Calculated properties

PbSnO2 (space group #99), (001)-plane biaxial strain: +2.4% by DFT (LDA) => lowest optical phonon at the zone centre (negative if imaginary) 100.3 cm⁻¹
ordered Ge0.75Si0.25 (space group #160) by DFT-PBE (remark: without LO-TO splitting) => highest zone-center phonon frequency 382 cm⁻¹